Task: estimate the DFT (r2SCAN) result for La4NiPt3Sn2 [Cm] (-1% biaxial strain parallel to (010)).
Answer: d_max from Sn to its first coordination shell 2.890 Å and lattice strain perpendicular to the (010) planes 1.287 %